First-principles data

Within r²SCAN, Sr₂CuO₃ in Immm, no. 71 (+1.2% biaxial strain parallel to (001)) is found to have a longest distance from O to its first shell of neighbours of 1.988 Å and a strain normal to the (001) plane of -0.734 %.
GaNbO₄ in C2/m, no. 12 (-0.75% biaxial strain parallel to (001)) was studied in r²SCAN, where its longest distance from O to its first shell of neighbours equals 2.185 Å and its strain normal to the (001) plane equals 0.598 %.